Simulation summary

[rev-vdW-DF2] tungsten (110) substrate carrying an adsorbed layer of atomic oxygen, lateral cell area: 1.14 nm² (remark: the surface itself rearranges; at best metastable in rev-vdW-DF2): work function (19.3 per nm²) = 6.69 eV, mean Bader charge per adsorbate (19.3 per nm²) = -1.02 e
[PBEsol on rescaled r2SCAN geometries] ruthenium monoaluminide in Pm-3m, no. 221, freestanding 1.12 nm (111) film, 13 atomic layers thick, Al-terminated top and bottom, top side covered with 6.5 ordered Cl adatoms per nm² (remark: this method missed its lab check on elements' work functions): work function (mean of the top and bottom faces) = 4.77 eV
[RPBE//r2SCAN+rVV10] initially unpassivated aluminum (100) surface with chlorine adsorbed to an areal density of 3.1 atoms/nm², A = 1.27 nm² per surface cell (remark: a rebuilt layer, which a real surface needn't reach; r2SCAN+rVV10 missed its lab check on level shifts): work function = 5.03 eV, change in work function from the unmodified surface = 0.79 eV
[RPBE on rescaled r2SCAN geometries] niobium monophosphide in I4_1md, no. 109, isolated [100] wire in vacuum, 1.21 nm in diameter,, modeled as a periodic Nb12P12 cell of 24 atoms (remark: this method missed its lab check on elements' work functions): work function = 4.08 eV
[r2SCAN+rVV10] clean Ru(0001), inhibitor layer of hexanethiol (bound by HexSH → C6H13S* + ½ H2), lateral cell area 1.57 nm², 0.6 molecules per square nanometre: work function = 4.26 eV
[DFT (r2SCAN)] niobium monoarsenide in I4_1md, no. 109, freestanding 1.77 nm (001) film, thickness: 12 atomic layers, termination: asymmetric (Nb on top), adsorbate: F (ordered, top side only), coverage: 8.3 atoms/nm² (remark: this method missed its lab check on elements' work functions): work function (mean of the top and bottom faces) = 5.52 eV
[r2SCAN on rescaled PBEsol geometries] cobalt metal in P6_3/mmc, no. 194, freestanding 0.49 nm (11-20) film, number of atomic layers N = 4 (remark: this method missed its lab check on elements' work functions): work function = 4.61 eV
[rev-vdW-DF2] an adlayer of IrCp on Ir(211), 1.82 nm² cell: work function (0.5 per nm²) = 4.81 eV, mean Bader charge per adsorbate (0.5 per nm²) = 0.33 e, work function (1.1 per nm²) = 4.33 eV, mean Bader charge per adsorbate (1.1 per nm²) = 0.27 e, work function (1.6 per nm²) = 3.99 eV, mean Bader charge per adsorbate (1.6 per nm²) = 0.21 e